Pt3CuZn4 (I4/mmm) was studied in r2SCAN, with independent particles, where its extinction coefficient κ of the film at a wavelength of 248 nm equals 1.94 and its film n at 248 nm equals 1.95.
Within r2SCAN, with independent particles, Ag6BiF12 (R-3) is found to have an extinction coefficient κ of the film at a wavelength of 248 nm of 0.31 and a film n at 248 nm of 1.67.
Within r2SCAN, with independent particles, Zr2PdSb3 (P-4m2) is found to have an extinction coefficient κ of the film at a wavelength of 248 nm of 2.91 and a film n at 248 nm of 1.86.
Within r2SCAN, with independent particles, Ba2PdSi3 (Fmmm) is found to have an extinction coefficient κ of the film at a wavelength of 248 nm of 1.77 and a film n at 248 nm of 1.80.
Within r2SCAN, with independent particles, Ni2Zn3Si (Fd-3m) is found to have an extinction coefficient κ of the film at a wavelength of 248 nm of 2.61 and a film n at 248 nm of 1.73.
Mn8Co (I4/mmm) was studied in r2SCAN, with independent particles, where its extinction coefficient κ of the film at a wavelength of 248 nm equals 2.67 and its film n at 248 nm equals 1.85.
CaMn2O4 (Pbcm) was studied in r2SCAN with the gap of HSE06, with independent particles, where its extinction coefficient κ of the film at a wavelength of 248 nm equals 0.56 and its film n at 248 nm equals 2.51.
CuNi9O10 (P-1) was studied in r2SCAN+U with the gap of HSE06, with independent particles, where its extinction coefficient κ of the film at a wavelength of 248 nm equals 0.12 and its film n at 248 nm equals 2.73.